{"compound": "InBiO4", "space_group": "P2/c", "system": "Zn substituting for In, 1 in 4", "method": "DFT-PBEsol", "substitutional energy [eV]": 2.66}
{"compound": "lutetium scandate (LuScO3)", "space_group": "P63/mmc", "system": "La(Sc) center, 1 in 6", "method": "DFT-r2SCAN", "remark": "doubtful: two programs disagree under PBEsol", "substitutional energy [eV]": 1.58}